[r2SCAN+SOC] WMo4Ge10 (space group Fmmm), Si substituting for Ge (next to 5 Ge, 2 Mo and 3 W), 1 in 30: density of states within about 0.4 eV of the Fermi energy = 0.204 states/eV per atom
[AM05] In1 Zr2 (space group P63/mmc), V_In⁰, 36-atom cell: density of states within about 0.4 eV of the Fermi energy = 1.147 states/eV per atom